La₂AgScSe₅ (Cmc2₁); r²SCAN+SOC; valence spin splitting 0.00 meV; valence spin splitting coefficient α 0.09 eV Å; conduction spin splitting 0.00 meV; conduction spin splitting coefficient α 0.10 eV Å